First-principles data

ωB97M-V//ωB97X-D3(BJ) predicts that the pre-reactive complex of the abstraction IrH(CO)₄ + OH → Ir(CO)₄ + H₂O in the gas phase (doublet) (remark: not checked against measurements; strong spin-orbit coupling is left out) has an enthalpy at 298 K with respect to the infinitely separated reactants of -40.7 kJ mol⁻¹. one-shot HSE06 on r2SCAN+rVV10 orbitals and geometries predicts that a free-standing (1̄11) slab of monoclinic (P21/c) ZrO₂ with 6 cation layers (bare, doped with 1 Al for Zr and 1 interstitial H per 44 Å² cell, dopants in the outermost cation layer) (remark: not checked against measurements) has a dopant solution energy (sources: corundum and H₂O, sink: monoclinic ZrO₂) of -0.065 eV per Al. PBE0-D3(BJ)/SMD//B3LYP-D4 gives the aqueous cleavage of the Si-C bond of SiF-CH2 at a corner of the cage Si4(CH2)6, whose other corners bear H (a cluster model of SiC) by OH⁻ (3 further explicit waters, etchant at 1 mol/L, associative path) (remark: this method missed its lab check; the change with temperature is unreliable) a common logarithm of the transition-state theory (TST) rate per bond per second in 1 molar etchant at 80 °C of -7.0. DFT (r2SCAN) gives the 13 non-hydroxyl O atoms (those within 4 Å of the defect) at interstitial H (charge -1; as a hydroxyl; nearest metals Zn at 2.5 Å, Zn at 2.6 Å, In at 2.7 Å, In at 2.9 Å and Zn at 2.9 Å) in amorphous In-Ga-Zn-O (In:Ga:Zn = 2:1:3) (remark: not checked against measurements; a learned potential made the glass; it may ionize in a larger cell; metals trap two of the electrons, and in HSE06 such forms are almost never as stable as charge +1; without the cell's charged background, about 0.2 eV higher per unit of positive charge) a mean O 1s binding energy shift in the initial-state approximation, relative to the same atoms without the defect of -0.12 eV. harmonic transition-state theory on RPBE//rev-vdW-DF2 gives splitting of chemisorbed SiFI₃ into adsorbed SiFI₂ and an iodine adatom on Si-terminated MoSi₂(112) with the tetragonal structure (remark: an adsorbate has partly split) a log10 of the rate constant of the forward reaction in s⁻¹ at 200 °C of 12.0, a log10 of the rate constant of the forward reaction in s⁻¹ at 300 °C of 12.0 and a log10 of the rate constant of the forward reaction in s⁻¹ at 400 °C of 12.0. rev-vdW-DF2//r2SCAN+rVV10 predicts that Pt(111) + 5.0 H/nm² (adsorbed on the bare surface) (0.80 nm² cell) (remark: r2SCAN+rVV10 missed its lab check on level shifts; r2SCAN+rVV10's magnetism here may be an artefact) has an electronic work function of 5.72 eV and a Δφ vs. the unmodified surface of -0.21 eV. rev-vdW-DF2//r2SCAN+rVV10 gives the reaction Hf(OiPr)4 → C12H27HfO4* + H* (by C-H scission; Hf(OiPr)4 = tetraisopropoxohafnium) at a full inhibitor layer of butanethiol (bound by BuSH → C4H9* + S* + ½ H2; 2.7 per nm²) on bare W(110) surface (1.48 nm² cell) (remark: not checked against measurements; an unconfirmed saddle; its electronic state is in doubt) an Ea from the adsorbed state of 1.48 eV. PBE0-D3(BJ) predicts that the gas-phase reaction Zr(MeCp)2Me(OMe) + HF → Zr(MeCp)MeF(OMe) + MeCpH (remark: not checked against measurements) has a reaction enthalpy ΔHr at T = 298 K of -28.9 kJ mol⁻¹ and a reaction entropy at 298 K and 1 bar of 69 J/(mol K). r2SCAN with HSE06 band edges gives Si-site Ga (Ga_Si) in GeSi₃ (P4̄m2, No. 115) (an ordered alloy, on the 2g site with 2 Si + 2 Ge neighbours at a mean 2.38 Å) (remark: this method missed its lab check) a highest stable charge state of 0.00 e and a lowest stable charge state of -1 e. HSE06+rVV10 on r2SCAN+rVV10 geometries gives one Pb atom on free-standing graphene with a divacancy rebuilt as three pentagons and three heptagons (remark: the same calculation in r2SCAN+rVV10 missed its lab check) an E_ads at the most favorable site, referenced to the isolated atom, positive for binding of 2.51 eV, an energy of the transition state for crossing the sheet, with the free atom as zero of 6.18 eV, an energy relative to an adatom on the pristine sheet at its deepest site of -2.05 eV and an energy change from an adatom on the pristine sheet to the transition state for crossing the sheet of 6.64 eV. HSE06 on r2SCAN geometries gives a Ga atom (bonded to 4 O; 3.55 Å from the defect) at an O vacancy holding one H (charge -1; as H on metal; the missing O was bonded to 1 In, 1 Ga and 2 Zn; nearest metals Ga at 1.9 Å, Zn at 2.0 Å, Zn at 2.3 Å, In at 2.9 Å and Zn at 3.5 Å) in amorphous In-Ga-Zn-O (In:Ga:Zn = 1:3:6) (remark: such values missed their lab check; a learned potential made the glass; it may ionize in a larger cell; metals trap two of the electrons, and in HSE06 such forms are almost never as stable as charge +1) a ⁷¹Ga quadrupolar coupling constant C_Q of 24.8 MHz. r2SCAN with HSE06 band edges predicts that Si on O's site in monoclinic HfO2 (P21/c) (on the 4e site with 3 Hf + 1 O neighbours at a mean 2.19 Å, with the pure elements as reservoirs) (remark: an unsure finite-size correction; not checked against measurements) has a ΔHf (EF = E_VBM + Eg/2) of 6.90 eV and a stable charge state q at midgap EF of 4 e. r2SCAN+rVV10 predicts that SiF₄/Si(100)-(2×1)-Cl (one Cl bonded to each dimer atom) (coverage 0.85 per nm², intact) has an E_def,surf of 0.00 eV, an adsorbate deformation energy of 0.00 eV, an interaction term of the adsorption energy, with adsorbate and surface in their deformed geometries of -0.18 eV, a change in nonlocal dispersion energy on adsorption of -0.13 eV, a ΔZPE_ads of 0.01 eV and a top harmonic vibrational wavenumber of the adsorbate of 1025 1/cm. LC-ωPBE-D3(BJ)/SMD//B3LYP-D4 gives the aqueous cleavage of the Si-N bond of SiH2(NH2)-NHSiH3 (a cluster model of hydrogen-rich nitride or polysilazane) by HF (3 further explicit waters, etchant at 1 mol/L, a second alternative to the lowest path found, associative path) (remark: this method missed its lab check; ωB97M-V's Si-N barriers are far below those from measured etch rates) a maximum Gibbs energy rise from the reactants or any minimum to a later transition state at 25 °C of 74.1 kJ mol⁻¹. hybrid DFT (HSE06) gives Hf-site Sn (Sn_Hf) in HfSiO₄ (hafnium silicate) (I4₁/amd, No. 141) (in its lowest form at each charge) (remark: the supercell may bias an open shell's anisotropy; not checked against measurements) a Fermi level above EV at which the stable charge state changes between +1 and 0, for a hydrostatic volume change of -1.5% of 0.027 eV, a Fermi level above EV at which the stable charge state changes between +1 and 0, for a hydrostatic volume change of +1.5% of 0.084 eV, a (+1/0) charge transition level above the VBM at -2% biaxial strain in the (001) plane of 0.048 eV, a (+1/0) charge transition level above the VBM at +2% biaxial strain in the (001) plane of 0.066 eV, a Fermi level above EV at which the stable charge state changes between +1 and 0, for the lowest-energy defect orientation at -1% strain under uniaxial stress along [100] of 0.056 eV and a Fermi level above EV at which the stable charge state changes between +1 and 0, for the lowest-energy defect orientation at +1% strain under uniaxial stress along [100] of 0.061 eV. r2SCAN+rVV10 gives initially adsorbate-free monoclinic ZrO₂(1̄11) after uptake of 10.5 HBr per nm² (1.33 nm² cell) (remark: a rebuilt layer, which a real surface needn't reach) an average Bader charge before modification on lifted surface O bonded to 2 added H of -1.33 e, a Bader charge after modification (mean), lifted surface O bonded to 2 added H of -1.25 e, an average length of the intact O–Zr back bonds before surface modification (lifted surface O bonded to 2 added H) of 2.059 Å and a mean interatomic distance r(O–Zr) in the modified structure for intact back bonds of outward-displaced surface O coordinated by 2 added H of 2.209 Å. PBEsol on r2SCAN+rVV10 geometries predicts that a free-standing (100)-cut slab of Pbca TiO₂ (brookite) containing 8 layers of metal atoms (indexed on a 9.2 × 5.4 × 5.1 Å cell, bare) (remark: not checked against measurements; these methods wrongly put other TiO2 phases below rutile) has a formation energy from the bulk rutile polymorph (P42/mnm) of 177.7 meV per cation and a bulk energy of the corresponding polymorph with respect to rutile (P42/mnm) of -41.9 meV per cation. DFT-LDA predicts that perovskite SrHfO3 with 1 Sr for Hf and 1 O vacancy in 8 formula units (lowest arrangement found, stress-free, space group P1, pseudocubic axes a ≤ b ≤ c, single domain at 0 K and fixed strain) (remark: not checked against measurements) has a secant permittivity along b between ±1 MV/cm of 28.2, a field-induced polarization at 1 MV/cm along the b axis, for the stiffer field polarity of 2.39 μC/cm2, an energy storage density at 1 MV/cm along b, in the stiffer direction of 1.19 J/cm³, a change in polarization on applying 1 MV/cm along the softer of the ±b directions of 2.43 μC/cm2 and a stored energy density at 1 MV/cm along the b axis for the softer field polarity of 1.22 J/cm³. HSE06 ΔSCF on r2SCAN+rVV10 geometries gives a surface O atom (bonded to Ga, Zn and In, and to Hf of the adsorbate; 1.7 Å below the adsorbate-free surface's top heavy atom) beside intact adsorbed Hf(NMe2)4 on bare amorphous InGaZnO4 (coverage 0.86 per nm²) (remark: its lab check passed, but had no case like this; one small patch, and a learned potential made the glass; partly dissociated, with a bond stretched by over 18%) an O 1s binding energy (referenced to the vacuum level of the adsorbate-free surface, calibrated to one measured line) of 536.01 eV and an EB(O 1s) − EB(substrate O 1s) of -0.04 eV. r2SCAN-D4//ωB97X-D3(BJ) gives the CF₃CHCHCF₂⁻ + F fragmentation pathway of electron attachment to an isolated CF₃CH=CHCF₃ molecule (parent molecule: (E)-1,1,1,4,4,4-hexafluoro-2-butene) (remark: not checked against measurements) a 0 K thermochemical limit for the reaction of 3.15 eV. r2SCAN on r2SCAN+rVV10 geometries predicts that a Pt atom (in C7H10Pt; bonded to 3 C, and to 3 Co of the surface) of reacted Pt(MeCp)Me3 (split into C7H10Pt (on Co) and 2 × CH3 (on Co)) on bare Co(0001) (coverage 1.19 per nm²) (remark: other products may be lower) has a Bader effective charge of platinum in the ground state of -0.16 e, a Bader charge on core-ionised Pt, counting the hole's positive charge of -0.11 e and an extra electrons in the adsorbate's Bader volumes with the core hole relative to the ground state (overestimate of charge transfer) of 0.96. HSE06-D3(BJ)//r2SCAN+rVV10 predicts that an inhibitor layer of N,N-dimethylaniline (bound by PhNMe2 → PhNMe2*) on amorphous Al₂O₃ with 7.2×10¹⁴ OH/cm² (1.11 nm² cell) (remark: r2SCAN+rVV10 missed its lab check on layers' densities and losses; another form might fill its gaps; one patch of a glass that a learned potential made; the slab has a lower form; this layer may not form) has a saturation packing density, limited by available sites or by a loss of over 0.5 eV in energy gain relative to the first molecule of 0.9 molecules per nm². HSE06 on r2SCAN geometries predicts that an O atom (bonded to 1 Ga and 3 Zn; 3.49 Å from the defect) at an O vacancy holding one H (charge -1; as H on metal; the missing O was bonded to 4 Zn; nearest metals Zn at 1.7 Å, Zn at 2.1 Å, Zn at 2.2 Å, Zn at 2.7 Å and Ga at 3.1 Å) in amorphous ternary oxide containing gallium and zinc in a mole ratio of 1 to 5 (remark: such values missed their lab check; a learned potential made the glass; it may ionize in a larger cell; metals trap two of the electrons, and in HSE06 such forms are almost never as stable as charge +1; the sign means little, as η is near 1) has a NQCC C_Q for ¹⁷O of -1.84 MHz. PBEsol ΔSCF on r2SCAN geometries predicts that an N atom (bonded to 4 Ti at 1.96 to 2.05 Å; 4.7 Å from the defect's centre; in the electrode's outer plane) at Al on Ti's site (2.0 Å into the amorphous Al2O3 from the electrode's outer plane) in a stack of amorphous Al2O3 between TiN(001) electrodes with 5.2 more O per nm² (remark: atoms' shifts narrowly missed their lab check; one small model of the interface; the stack has a lower, rebuilt form; includes a wider rearrangement of the stack; atoms move off their sites) has a change in the same atom's N 1s binding energy on introducing the defect of -0.33 eV, an initial-state contribution to the N 1s core-level shift relative to the same atom without the defect of -0.43 eV and a core-hole screening contribution to the N 1s shift with respect to the same atom in the absence of the defect of 0.10 eV.